Calculated properties

Formula	System	Theory	Remark	E$_a$(D) of the defect (q = +1, 100–400 °C) [eV]
H interstitial defect in amorphous InGaZnO$_4$, cooling rate = 270 K/ps	average over samples	HISS + transition-state theory with r2SCAN prefactors	a learned potential made the glass; the activation energy is too high, to judge by measurements	1.39